Calculated properties

When Ta2Nb5Rh (I4/mmm) is calculated with r2SCAN+SOC, the density of states within about 0.4 eV of the Fermi level is 0.800 states/eV per atom.
When substitutional P on the Ge site (site 2 of 7) in SnGe11 (R3) (site fraction 1/44) is calculated with HISS, the density of states within about 0.4 eV of the Fermi level is 0.145 states/eV per atom.
We ran r2SCAN+SOC on BaO2F (R3m) and found that its density of states within about 0.4 eV of the Fermi level is 0.836 states/eV per atom.
We ran DFT (LDA) on Pd3In (Fmmm) and found that its density of states within about 0.4 eV of the Fermi level is 0.601 states/eV per atom.
We ran DFT-PBEsol on Ni3PdPt4Bi8 (P-3m1) and found that its density of states within about 0.4 eV of the Fermi level is 0.538 states/eV per atom and its energy of mixing from NiPtBi2 and PdPtBi2 in the P-3m1 structure is 7.464 meV/atom.
We ran BEEF-vdW on substitutional Ta on the Ti site in TiNb2Mo5 (I4/mmm) (site fraction 1/4) and found that its density of states within about 0.4 eV of the Fermi level is 0.746 states/eV per atom.
When ZrPdSb (Pnma) is calculated with DFT-PBEsol, the density of states within about 0.4 eV of the Fermi level is 0.506 states/eV per atom.
When substitutional Nb on the Zr site in Zr2In9 (P-3m1) (site fraction 1/6) is calculated with vdW-DF2, the density of states within about 0.4 eV of the Fermi level is 0.450 states/eV per atom.
We ran DFT-HSE06 on MgLa2Pt3Sn4 (C222) and found that its density of states within about 0.4 eV of the Fermi level is 0.313 states/eV per atom.
We ran r2SCAN+rVV10 on substitutional Bi on the Si site (9-fold site) in Ta5Si3 (Fmmm) (site fraction 1/12) and found that its density of states within about 0.4 eV of the Fermi level is 0.383 states/eV per atom.
We ran DFT-PBEsol on Sc2BiS (R-3m) and found that its density of states within about 0.4 eV of the Fermi level is 0.611 states/eV per atom.
We ran DFT-PBEsol on Cr substituting for Mn in MnFe3 (P4/mmm) (25% Cr) (remark: doubtful) and found that its density of states within about 0.4 eV of the Fermi level is 0.995 states/eV per atom, its spin polarisation near the Fermi level is 31.21 %, its net spin moment of the cell is 27.35 μB and its largest spin moment on one atom is 2.351 μB.